Calculated properties

compound & symmetry & case & theory & result \\
\hline
cubic NiPtV$_{6}$ & Pm$\bar{3}$ & Ni$_{V}^{×}$ defect, supercell size: 32 atoms, reference: pure elements & PET-OMat-S (machine-learned potential) & defect formation energy 0.31 eV \\
tetragonal AgYLaCa & P4mm & (110) slab, film thickness 10.2 Å & DFT-PBEsol & calculated band gap 0.00 eV \\